1. Ni2CuAl (space group P4/mmm, #123): HSE elastic constant C13 158.4 GPa, elastic constant C33 212.4 GPa, elastic constant C44 134.0 GPa, Poisson's ratio (Hill average) 0.304, longitudinal speed of sound in a polycrystal 6.051 km/s, transverse speed of sound in a polycrystal 3.213 km/s
2. Ti2TaAl (space group P4/mmm, #123): EAM (force field) (remark: doubtful: it relaxed to a cell whose proportions differ from the given one's by over 8%; without LO-TO splitting) highest zone-center phonon 261 cm-1